DFT results

Calculations on Ac(HF2)3 (Pm-3) with HSE06 yield a computed band gap of 10.31 eV. Calculations on Cs2AgPBr6 (Fm-3m) with HSE06 yield a computed band gap of 1.03 eV.